Simulation summary

r2SCAN run on ZnO, Cu–N complex (Cu_Zn–N_O), charge 0, Cs symmetry, atom: the defect's N, with 1 Cu and 3 Zn as neighbours finished: largest eigenvalue of the on-site force-constant matrix (all other atoms held fixed) = 16.6 eV/Å², on-site force constant along the intermediate principal axis (all other atoms fixed) = 12.8 eV/Å², on-site IFC (softest axis, other atoms fixed) = 12.5 eV/Å²
r2SCAN run on zinc-blende SiC, B–C complex (B_Si–C_Si), 3C polytype, charge 0, Cs symmetry, atom: the defect's C, with 4 C as neighbours finished: largest eigenvalue of the on-site force-constant matrix (all other atoms held fixed) = 25.8 eV/Å², on-site force constant along the intermediate principal axis (all other atoms fixed) = 21.0 eV/Å², on-site IFC (softest axis, other atoms fixed) = 17.1 eV/Å²